Q: What does r2SCAN+rVV10 give for TlAl₅Cr₂O₁₂ in R-3, no. 148?
A: The ΔEf is -2.8 eV per atom.